Computed values

With r2SCAN+rVV10 with HSE06 band edges, we obtain for Lu<sub>2</sub>Si<sub>2</sub>O<sub>7</sub>(010) grown on ZnPdF<sub>6</sub>(12-32) an E<sub>v</sub>(Lu<sub>2</sub>Si<sub>2</sub>O<sub>7</sub>) - E<sub>v</sub>(ZnPdF<sub>6</sub>) of 2.43 eV and an E<sub>c</sub>(Lu<sub>2</sub>Si<sub>2</sub>O<sub>7</sub>) - E<sub>c</sub>(ZnPdF<sub>6</sub>) of 5.25 eV.
Calculations on Fm-3m LiF(100) on Fd-3m Si(100), fit 3 with r2SCAN+rVV10 with HSE06 band edges yield an E<sub>v</sub>(LiF) - E<sub>v</sub>(Si) of -5.76 eV and an E<sub>c</sub>(LiF) - E<sub>c</sub>(Si) of 4.97 eV.
Calculations on CuInS<sub>2</sub>(110) grown on Sb<sub>2</sub>S<sub>3</sub>(100) with r2SCAN+rVV10 with HSE06 band edges yield an E<sub>v</sub>(CuInS<sub>2</sub>) - E<sub>v</sub>(Sb<sub>2</sub>S<sub>3</sub>) of 0.609 eV and an E<sub>c</sub>(CuInS<sub>2</sub>) - E<sub>c</sub>(Sb<sub>2</sub>S<sub>3</sub>) of 0.0127 eV.
With r2SCAN+rVV10 with HSE06 band edges, we obtain for ZrSe<sub>2</sub>(0001) grown on Ta<sub>3</sub>N<sub>5</sub>(001) an E<sub>v</sub>(ZrSe<sub>2</sub>) - E<sub>v</sub>(Ta<sub>3</sub>N<sub>5</sub>) of -0.465 eV and an E<sub>c</sub>(ZrSe<sub>2</sub>) - E<sub>c</sub>(Ta<sub>3</sub>N<sub>5</sub>) of -1.85 eV.
With r2SCAN+rVV10 with HSE06 band edges, we obtain for cubic BN(110) grown on Na<sub>2</sub>S(110) an E<sub>v</sub>(BN) - E<sub>v</sub>(Na<sub>2</sub>S) of -0.455 eV and an E<sub>c</sub>(BN) - E<sub>c</sub>(Na<sub>2</sub>S) of 1.75 eV.
Calculations on InGaAs<sub>2</sub>(001) [zincblende (100)] grown on InP(100), fit 2 with r2SCAN+rVV10 with HSE06 band edges yield an E<sub>v</sub>(InGaAs<sub>2</sub>) - E<sub>v</sub>(InP) of 0.488 eV and an E<sub>c</sub>(InGaAs<sub>2</sub>) - E<sub>c</sub>(InP) of -0.334 eV.
With r2SCAN+rVV10 with HSE06 band edges, we obtain for KMgH<sub>3</sub>(110) grown on ZnSe(110) an E<sub>v</sub>(KMgH<sub>3</sub>) - E<sub>v</sub>(ZnSe) of -1.41 eV and an E<sub>c</sub>(KMgH<sub>3</sub>) - E<sub>c</sub>(ZnSe) of -0.140 eV.
With r2SCAN+rVV10 with HSE06 band edges, we obtain for GaAs(110) grown on Bi<sub>2</sub>O<sub>2</sub>Se(103) an E<sub>v</sub>(GaAs) - E<sub>v</sub>(Bi<sub>2</sub>O<sub>2</sub>Se) of 1.06 eV and an E<sub>c</sub>(GaAs) - E<sub>c</sub>(Bi<sub>2</sub>O<sub>2</sub>Se) of 1.42 eV.
Calculations on K<sub>2</sub>S<sub>3</sub>(110) grown on RuAl<sub>2</sub>(111) with r2SCAN+rVV10 with HSE06 band edges yield an E<sub>v</sub>(K<sub>2</sub>S<sub>3</sub>) - E<sub>v</sub>(RuAl<sub>2</sub>) of -0.946 eV and an E<sub>c</sub>(K<sub>2</sub>S<sub>3</sub>) - E<sub>c</sub>(RuAl<sub>2</sub>) of 0.828 eV.
Calculations on Pnma CuSbS2(001) on I4/mmm K2HgO2(001) with r2SCAN+rVV10 with HSE06 band edges yield an E<sub>v</sub>(CuSbS<sub>2</sub>) - E<sub>v</sub>(K<sub>2</sub>HgO<sub>2</sub>) of 0.173 eV and an E<sub>c</sub>(CuSbS<sub>2</sub>) - E<sub>c</sub>(K<sub>2</sub>HgO<sub>2</sub>) of -1.47 eV.
With r2SCAN+rVV10 with HSE06 band edges, we obtain for YF<sub>3</sub>(101) grown on hexagonal CdSe(11-20) an E<sub>v</sub>(YF<sub>3</sub>) - E<sub>v</sub>(CdSe) of -5.11 eV and an E<sub>c</sub>(YF<sub>3</sub>) - E<sub>c</sub>(CdSe) of 3.74 eV.
Calculations on AgCuS(010) grown on NaYS<sub>2</sub>(10-14) with r2SCAN+rVV10 with HSE06 band edges yield an E<sub>v</sub>(AgCuS) - E<sub>v</sub>(NaYS<sub>2</sub>) of -0.165 eV and an E<sub>c</sub>(AgCuS) - E<sub>c</sub>(NaYS<sub>2</sub>) of -2.22 eV.
Calculations on LiC(011) grown on B<sub>4</sub>C(010), fit 2 with r2SCAN+rVV10 with HSE06 band edges yield an E<sub>v</sub>(LiC) - E<sub>v</sub>(B<sub>4</sub>C) of -2.68 eV and an E<sub>c</sub>(LiC) - E<sub>c</sub>(B<sub>4</sub>C) of -1.82 eV.
Calculations on AlInAs<sub>2</sub>(001) [zincblende (100)] grown on CrN(100) with r2SCAN+rVV10 with HSE06 band edges yield an E<sub>v</sub>(AlInAs<sub>2</sub>) - E<sub>v</sub>(CrN) of 0.341 eV and an E<sub>c</sub>(AlInAs<sub>2</sub>) - E<sub>c</sub>(CrN) of 0.121 eV.
Calculations on Bi<sub>2</sub>Se<sub>3</sub>(0001) grown on cubic CdSe(111)A with r2SCAN+rVV10 with HSE06 band edges yield an E<sub>v</sub>(Bi<sub>2</sub>Se<sub>3</sub>) - E<sub>v</sub>(CdSe) of 0.800 eV and an E<sub>c</sub>(Bi<sub>2</sub>Se<sub>3</sub>) - E<sub>c</sub>(CdSe) of -0.369 eV.
Calculations on Ba<sub>2</sub>BiSbO<sub>6</sub>(10-14) grown on CuInS<sub>2</sub>(101) with r2SCAN+rVV10 with HSE06 band edges yield an E<sub>v</sub>(Ba<sub>2</sub>BiSbO<sub>6</sub>) - E<sub>v</sub>(CuInS<sub>2</sub>) of -0.988 eV and an E<sub>c</sub>(Ba<sub>2</sub>BiSbO<sub>6</sub>) - E<sub>c</sub>(CuInS<sub>2</sub>) of 0.525 eV.
With r2SCAN+rVV10 with HSE06 band edges, we obtain for P-3m1 La2O3(0001) on P42/mnm TiO2(110), fit 2 an E<sub>v</sub>(La<sub>2</sub>O<sub>3</sub>) - E<sub>v</sub>(TiO<sub>2</sub>) of 0.440 eV and an E<sub>c</sub>(La<sub>2</sub>O<sub>3</sub>) - E<sub>c</sub>(TiO<sub>2</sub>) of 2.34 eV.
With r2SCAN+rVV10 with HSE06 band edges, we obtain for BP(100) grown on BaS(100) an E<sub>v</sub>(BP) - E<sub>v</sub>(BaS) of 2.09 eV and an E<sub>c</sub>(BP) - E<sub>c</sub>(BaS) of 0.971 eV.
Calculations on Li<sub>2</sub>PdO<sub>2</sub>(001) grown on Si(100) with r2SCAN+rVV10 with HSE06 band edges yield an E<sub>v</sub>(Li<sub>2</sub>PdO<sub>2</sub>) - E<sub>v</sub>(Si) of -1.75 eV and an E<sub>c</sub>(Li<sub>2</sub>PdO<sub>2</sub>) - E<sub>c</sub>(Si) of 0.382 eV.
With r2SCAN+rVV10 with HSE06 band edges, we obtain for RbN<sub>3</sub>(100) grown on CdZnTe<sub>2</sub>(100) [zincblende (110)], fit 3 an E<sub>v</sub>(RbN<sub>3</sub>) - E<sub>v</sub>(CdZnTe<sub>2</sub>) of -2.15 eV and an E<sub>c</sub>(RbN<sub>3</sub>) - E<sub>c</sub>(CdZnTe<sub>2</sub>) of 1.88 eV.
With r2SCAN+rVV10 with HSE06 band edges, we obtain for Pnnm InS(101) on I-42d CuAlS2(101), fit 2 an E<sub>v</sub>(InS) - E<sub>v</sub>(CuAlS<sub>2</sub>) of 0.283 eV and an E<sub>c</sub>(InS) - E<sub>c</sub>(CuAlS<sub>2</sub>) of -0.964 eV.
Calculations on MnO<sub>2</sub>(100) grown on PbS(100) with r2SCAN+rVV10 with HSE06 band edges yield an E<sub>v</sub>(MnO<sub>2</sub>) - E<sub>v</sub>(PbS) of -1.79 eV and an E<sub>c</sub>(MnO<sub>2</sub>) - E<sub>c</sub>(PbS) of -0.455 eV.
With r2SCAN+rVV10 with HSE06 band edges, we obtain for Sc<sub>2</sub>S<sub>3</sub>(111) grown on LiH(100) an E<sub>v</sub>(Sc<sub>2</sub>S<sub>3</sub>) - E<sub>v</sub>(LiH) of -0.877 eV and an E<sub>c</sub>(Sc<sub>2</sub>S<sub>3</sub>) - E<sub>c</sub>(LiH) of -2.91 eV.
With r2SCAN+rVV10 with HSE06 band edges, we obtain for Ba<sub>2</sub>HfS<sub>4</sub>(001) grown on BaTe(100) an E<sub>v</sub>(Ba<sub>2</sub>HfS<sub>4</sub>) - E<sub>v</sub>(BaTe) of -1.01 eV and an E<sub>c</sub>(Ba<sub>2</sub>HfS<sub>4</sub>) - E<sub>c</sub>(BaTe) of -1.43 eV.
With r2SCAN+rVV10 with HSE06 band edges, we obtain for F-43m ZnSe(100) on Cmcm BaZnOS(010) an E<sub>v</sub>(ZnSe) - E<sub>v</sub>(BaZnOS) of 1.25 eV and an E<sub>c</sub>(ZnSe) - E<sub>c</sub>(BaZnOS) of 0.212 eV.
Calculations on LaAsTe(001) grown on Si(110), fit 2 with r2SCAN+rVV10 with HSE06 band edges yield an E<sub>v</sub>(LaAsTe) - E<sub>v</sub>(Si) of 0.125 eV and an E<sub>c</sub>(LaAsTe) - E<sub>c</sub>(Si) of -0.535 eV.
Calculations on Mg<sub>2</sub>NF(101) grown on RbLuSe<sub>2</sub>(0001) with r2SCAN+rVV10 with HSE06 band edges yield an E<sub>v</sub>(Mg<sub>2</sub>NF) - E<sub>v</sub>(RbLuSe<sub>2</sub>) of -2.38 eV and an E<sub>c</sub>(Mg<sub>2</sub>NF) - E<sub>c</sub>(RbLuSe<sub>2</sub>) of -1.37 eV.
With r2SCAN+rVV10 with HSE06 band edges, we obtain for Ca<sub>3</sub>WO<sub>6</sub>(010) grown on P(010) an E<sub>v</sub>(Ca<sub>3</sub>WO<sub>6</sub>) - E<sub>v</sub>(P) of -4.37 eV and an E<sub>c</sub>(Ca<sub>3</sub>WO<sub>6</sub>) - E<sub>c</sub>(P) of -0.139 eV.
Calculations on Ag<sub>3</sub>PO<sub>4</sub>(110) grown on BaSnO<sub>3</sub>(110) with r2SCAN+rVV10 with HSE06 band edges yield an E<sub>v</sub>(Ag<sub>3</sub>PO<sub>4</sub>) - E<sub>v</sub>(BaSnO<sub>3</sub>) of 1.12 eV and an E<sub>c</sub>(Ag<sub>3</sub>PO<sub>4</sub>) - E<sub>c</sub>(BaSnO<sub>3</sub>) of 0.303 eV.
Calculations on Pna21 CdP2(100) on P-31m CaSb2O6(10-12) with r2SCAN+rVV10 with HSE06 band edges yield an E<sub>v</sub>(CdP<sub>2</sub>) - E<sub>v</sub>(CaSb<sub>2</sub>O<sub>6</sub>) of 3.31 eV and an E<sub>c</sub>(CdP<sub>2</sub>) - E<sub>c</sub>(CaSb<sub>2</sub>O<sub>6</sub>) of 0.626 eV.
Calculations on K<sub>2</sub>PtS<sub>2</sub>(011) grown on SnSe(010) [Cmcm] with r2SCAN+rVV10 with HSE06 band edges yield an E<sub>v</sub>(K<sub>2</sub>PtS<sub>2</sub>) - E<sub>v</sub>(SnSe) of -0.240 eV and an E<sub>c</sub>(K<sub>2</sub>PtS<sub>2</sub>) - E<sub>c</sub>(SnSe) of 1.67 eV.
Calculations on P31c Si3N4(10-10) on R-3m TlBiS2(01-12) with r2SCAN+rVV10 with HSE06 band edges yield an E<sub>v</sub>(Si<sub>3</sub>N<sub>4</sub>) - E<sub>v</sub>(TlBiS<sub>2</sub>) of -1.07 eV and an E<sub>c</sub>(Si<sub>3</sub>N<sub>4</sub>) - E<sub>c</sub>(TlBiS<sub>2</sub>) of 4.68 eV.